| compound | case | method | remark | 1σ of the O K-edge XANES centroid (N = 64 sites) [eV] | normalized first moment of the O K-edge XAS (528 to 548 eV, 1 eV broadening, aligned to the measured ZnO peak), averaged across the 3 sites with bonds to 2 Ga and 1 Zn [eV] | O K-edge NEXAFS centroid position (528 to 548 eV, broadened by 1 eV, energy axis calibrated on the experimental ZnO peak, mean of the 4 absorbing sites with a first coordination shell of 3 Ga) [eV] | normalized first moment of the O K-edge XAS (528 to 548 eV, 1 eV broadening, aligned to the measured ZnO peak), averaged across the 8 sites with bonds to 2 In and 1 Ga [eV] | spectral center of mass of the oxygen K-edge XAS within 528–548 eV, after 1 eV broadening and alignment to the measured ZnO peak, mean over the 3 oxygen sites whose bonded neighbors are 2 indium, 1 gallium and 1 zinc [eV] | normalized first moment of the O K-edge XAS (528 to 548 eV, 1 eV broadening, aligned to the measured ZnO peak), averaged across the 3 sites with bonds to 2 In and 2 Zn [eV] |
|---|---|---|---|---|---|---|---|---|---|
| amorphous InGaZnO4 generated with a cooling rate of 270 K/ps | random O atom, defect-free | r²SCAN with half a core hole | such values missed their lab check; a learned potential made the glass | 0.31 | 539.02 | 539.16 | 538.69 | 538.62 | 538.53 |